Calculated properties

Task: estimate the optB88-vdW//rev-vdW-DF2 result for COOH adsorbed on (0001)-oriented Ru precovered with ethylbenzene at 1.3 × 10¹⁴ molecules/cm² (1.59 nm² cell, PhEt: ethylbenzene) (remark: the same calculation in rev-vdW-DF2 missed its lab check on clean surfaces).
Answer: ΔE$_f$ (vs. H$_2$O(g), CH$_4$(g), H$_2$(g)) 0.67 eV

Q: What does G₀W₀@r²SCAN + r²SCAN relaxation energies give for phosphorus in an interstitial position (P$_\text{i}$) in ScAl$_7$N$_8$ (scandium aluminum nitride) in Cm (chemically ordered alloy) (remark: a lower state may be missing; the host's gap may be too narrow; not converged with the cell's size; not checked against measurements)?
A: The transition level ε(0/-) measured from the VBM is 3.80 eV.

Q: What does PBE0-D3(BJ)//ωB97X-D3(BJ) give for the gas-phase ligand exchange MoCp(CO)2(NO) + AlH3 → MoH(CO)2(NO) + AlH2Cp (remark: not checked against measurements)?
A: The Δ$_r$H(298 K) is 221.1 kJ mol⁻¹.

Task: estimate the r²SCAN result for InP (indium phosphide) in F$\bar{4}$3m (tensile axis ∥ [110], all other σ$_{ij}$ = 0).
Answer: volume change at 1% tensile strain 0.4 %, volume change at 2.5% tensile strain 1.1 %, volume change at 5% tensile strain 2.0 %, volume change at 7.5% tensile strain 2.9 %, volume change at 10% tensile strain 3.7 % and volume change at 12.5% tensile strain 4.3 %

Q: What does PBE0-D3(BJ)//ωB97X-D3(BJ) give for gaseous MoF(NH2) (name: amidofluoromolybdenum) (remark: not checked against measurements)?
A: The vertical IP is 8.07 eV, the adiabatic ionisation potential (AIP) is 7.71 eV and the E(neutral) − E(anion) with both at the neutral equilibrium geometry is 0.49 eV.

Q: What does HSE06 on r²SCAN geometries give for an O atom (bonded to 3 Ga at 1.85 to 1.91 Å) in a-Ga-Zn-O (cation ratio Ga:Zn = 5:1) (pristine, quenched model 2) (remark: such values missed their lab check; a learned potential made the glass)?
A: The ¹⁷O C_Q is 6.17 MHz.

Task: estimate the transition-state theory on ωB97M(2)//PBE0-D3(BJ) result for the gas-phase reaction SnCl3(OiPr) → SnCl3(OH) + propene (remark: not checked against measurements).
Answer: log10(k∞/s⁻¹) at 200 °C -11.6, log10(k∞/s⁻¹) at 300 °C -7.1 and log10(k∞/s⁻¹) at 400 °C -3.9

Task: estimate the CCSD(T)//ωB97X-D3(BJ) result for gaseous Ni(OMe)2 (name: dimethoxonickel) (remark: not checked against measurements; a ground state's spin is unsure).
Answer: adiabatic ionisation potential (AIP) 9.33 eV

Task: estimate the ωB97M(2)//PBE0-D3(BJ) result for the gas-phase reaction Ga(NH2)(NMe2)2 → Ga(NH2)(NMe2) + NMe2 (remark: not checked against measurements).
Answer: bond strength as the dissociation enthalpy at T = 298 K 317.0 kJ mol⁻¹

Task: estimate the ωB97X-D3(BJ) result for gaseous BH2(tBu) (name: (tert-butyl)borane).
Answer: zero-point energy 3.869 eV

Q: What does ωB97M-V/SMD//B3LYP-D4 give for the Si-H cleavage reaction between the OH⁻ anion and the native oxide layer on Si in aqueous media (cluster model: Si(OSiH$_3$)$_2$(SiH$_3$)-H) (extra explicit waters: 3, etchant: 1 M, mechanism: associative) (remark: this method missed its lab check)?
A: The gas-phase ΔE$_{el}$ part of the activation Gibbs energy at 25 °C is -80.6 kJ mol⁻¹, the contribution of implicit solvation to the free energy of activation at 25 °C is 51.4 kJ mol⁻¹, the ZPE part of the Gibbs barrier (25 °C) is 5.2 kJ mol⁻¹, the thermal contribution to the activation enthalpy (excluding zero-point energy) at 25 °C is -3.8 kJ mol⁻¹ and the entropy term (-TΔS) of the free energy barrier at 25 °C is 64.8 kJ mol⁻¹.

Task: estimate the optB88-vdW//rev-vdW-DF2 result for HfCp2 adsorbed on Si-terminated HfSi(210) (axes b < c < a) (remark: the same calculation in rev-vdW-DF2 missed its lab check).
Answer: energy of formation from Hf(s), CH$_4$(g) and H$_2$(g) 9.03 eV